{"compound": "CaAg11V12F72 (calcium silver vanadium fluoride)", "space_group": "C2/m", "method": "r²SCAN", "remark": "the magnetic order is undecided", "total magnetic moment per atom [μB per atom]": 0.01}
{"compound": "Ba4Pt3O9 (barium platinum oxide)", "space_group": "P1", "method": "r²SCAN+rVV10", "total magnetic moment per atom [μB per atom]": 0.00}
{"compound": "K3Ca2BiO6 (potassium calcium bismuth oxide)", "space_group": "C2/m", "method": "r²SCAN", "total magnetic moment per atom [μB per atom]": 0.00}
{"compound": "Na2CaSi4 (sodium calcium silicide)", "space_group": "R-3m", "method": "r²SCAN+rVV10", "total magnetic moment per atom [μB per atom]": 0.00}
{"compound": "Be31CoO32 (beryllium cobalt oxide)", "space_group": "Fmm2", "method": "r²SCAN0", "remark": "the magnetic order is undecided", "total magnetic moment per atom [μB per atom]": 0.05}
{"compound": "MgTa2O6 (magnesium tantalum oxide)", "space_group": "P42/mnm", "method": "PBE0", "total magnetic moment per atom [μB per atom]": 0.00}
{"compound": "YBO3", "space_group": "Pnma", "method": "r²SCAN", "total magnetic moment per atom [μB per atom]": 0.00}
{"compound": "Ba2MnO4 (barium manganese oxide)", "space_group": "Pnma", "method": "r²SCAN", "total magnetic moment per atom [μB per atom]": 0.00}
{"compound": "Heusler InPd2Zr", "method": "r²SCAN", "total magnetic moment per atom [μB per atom]": 0.00}
{"compound": "intermetallic Ru2Pt", "space_group": "I4/mmm", "method": "r²SCAN+rVV10", "total magnetic moment per atom [μB per atom]": 0.00}
{"compound": "HfZrTi2As2", "space_group": "I4mm", "method": "r²SCAN", "total magnetic moment per atom [μB per atom]": 0.00}
{"compound": "intermetallic HfGa", "space_group": "Pnma", "method": "r²SCAN", "total magnetic moment per atom [μB per atom]": 0.00}
{"compound": "O40S8TcTi7", "space_group": "P1", "method": "r²SCAN", "total magnetic moment per atom [μB per atom]": 0.00}
{"compound": "Bi7InTi16O44", "space_group": "P1", "method": "r²SCANh", "total magnetic moment per atom [μB per atom]": 0.00}
{"compound": "intermetallic SrAg2Sn2", "space_group": "I4/mmm", "method": "r²SCAN+rVV10", "total magnetic moment per atom [μB per atom]": 0.00}
{"compound": "intermetallic W7Ni6", "space_group": "R-3m", "method": "r²SCAN", "total magnetic moment per atom [μB per atom]": 0.00}
{"compound": "Zn15PtO16", "space_group": "Cm", "method": "GGA-PBEsol", "total magnetic moment per atom [μB per atom]": 0.00}
{"compound": "CdBe2Te3 (cadmium beryllium telluride)", "space_group": "Cmc21", "method": "r²SCAN+rVV10", "total magnetic moment per atom [μB per atom]": 0.00}
{"compound": "WTc2P12 (tungsten technetium phosphide)", "space_group": "C2/c", "method": "r²SCAN", "total magnetic moment per atom [μB per atom]": 0.00}
{"compound": "NpGaGe2 (neptunium gallium germanide)", "space_group": "P4/mmm", "method": "r²SCAN", "total magnetic moment per atom [μB per atom]": 0.00}
{"compound": "intermetallic Ba2Sn", "space_group": "Pnma", "method": "r²SCAN+rVV10", "total magnetic moment per atom [μB per atom]": 0.00}
{"compound": "Lu2O4", "space_group": "C2/m", "method": "r²SCAN", "total magnetic moment per atom [μB per atom]": 0.00}
{"compound": "LiSc3O4", "space_group": "Pm-3m", "method": "r²SCAN", "total magnetic moment per atom [μB per atom]": 0.00}
{"compound": "CN2Ti8", "space_group": "C2/m", "method": "r²SCAN", "total magnetic moment per atom [μB per atom]": 0.00}
{"compound": "Cu2GaAlSe2S2", "space_group": "C2", "method": "r²SCAN", "total magnetic moment per atom [μB per atom]": 0.00}
{"compound": "KAg7Al8O16 (potassium silver aluminum oxide)", "space_group": "P-6m2", "method": "HSE", "total magnetic moment per atom [μB per atom]": 0.00}
{"compound": "intermetallic CuSn2", "space_group": "Fm-3m", "method": "GGA-PBEsol", "total magnetic moment per atom [μB per atom]": 0.00}
{"compound": "LiGe3AsTe5", "space_group": "R3m", "method": "HSE06+D3", "total magnetic moment per atom [μB per atom]": 0.00}
{"compound": "V3O7 (vanadium oxide)", "space_group": "C2/c", "method": "r²SCAN+U", "remark": "the magnetic order is undecided", "total magnetic moment per atom [μB per atom]": 0.10}
{"compound": "ZnAl2GeN4", "space_group": "I-42m", "method": "r²SCAN", "total magnetic moment per atom [μB per atom]": 0.00}
{"compound": "As8In4LaO32Y3", "space_group": "I-42m", "method": "B3LYP", "total magnetic moment per atom [μB per atom]": 0.00}
{"compound": "LiAg3O2", "space_group": "Ibam", "method": "r²SCAN", "total magnetic moment per atom [μB per atom]": 0.00}